| Formula | Space group | Functional | ε$_1$ at 633 nm | ε$_2$ at 633 nm |
|---|---|---|---|---|
| In$_2$IrLa$_8$ | C2/m | r2SCAN | -4.9 | 24 |